Computed values

We ran DFT (PBEsol) on Fe₆AlSnC₂ (P4/mmm, no. 123) (P4/mmm atomic arrangement with 67% mixed pairs) and found that its calculated bandgap energy is 0.00 eV.
We ran HSE12s on PuFe₂ (P6₃/mmc, no. 194) and found that its calculated bandgap energy is 0.00 eV.
We ran hybrid DFT (HSE06) on Ag₂PbSiO₄ (I4̄, no. 82) (pressurized to 12 GPa) and found that its calculated bandgap energy is 2.42 eV.
When La₂IrO₅ (I4/m, no. 87) ((100) biaxial strain, ε = -0.8%) is calculated with DFT (r2SCAN), the calculated bandgap energy is 0.00 eV.